Crystal & Space group & Method & Remark & E_form [eV atom⁻¹] \\
\hline
hexagonal HfTiAsP & P63mc & vdW-DF3-opt1 & doubtful: it includes the strain energy of another functional's geometry & -1.2 \\
triclinic Ag2CdGeSe2S2 & P1 & DFT-r2SCAN & - & -0.4 \\
trigonal RuCu3Ni2 intermetallic & P3m1 & rMS-RPBEl & - & 0.2 \\
orthorhombic CuMg3Zn2 intermetallic & Amm2 & DFT-r2SCAN & - & -0.1 \\
trigonal Cu2In2Sn intermetallic & P-3m1 & GAM & doubtful: it relaxed to a cell whose proportions differ from the given one's by over 8% & 0.1 \\
trigonal BaCoIrO6 (barium cobalt iridium oxide) & P312 & DFT-HSE06 & - & -1.2 \\
monoclinic C2Br4S2 & P21/c & DFT (LDA) & doubtful: it includes the strain energy of another functional's geometry & 0.1 \\
tetragonal HfZrV2Ge2 (hafnium zirconium vanadium germanide) & I4mm & BLYP & doubtful: it includes the strain energy of another functional's geometry & -0.5 \\
tetragonal AuCuHgSiS4 & I-4 & DFT-PBEsol & - & -0.3 \\
rhombohedral YLaO3 (yttrium lanthanum oxide) & R32 & r²SCAN+D3(BJ)-ATM & - & -3.8 \\
rhombohedral NaInO2 (sodium indium oxide) & R3m & MACE-MPA-0 (machine-learned potential) & - & -1.7 \\
Ti4GeC2S & P-6m2 & DFT-r2SCAN & - & -1.2 \\
Li2AgPO4 & I-42m & DFT-PBEsol & - & -2.0 \\
PtNiAgAl3 & P4mm & DFT (LDA) & - & -0.6 \\
tetragonal LiCo2GaSe4 (lithium cobalt gallium selenide) & I-42m & WC & doubtful: it includes the strain energy of another functional's geometry & -0.3 \\
trigonal TiZr3Mo2C3 (titanium zirconium molybdenum carbide) & P3m1 & MACE-MPA-0 (machine-learned potential) & - & -0.4 \\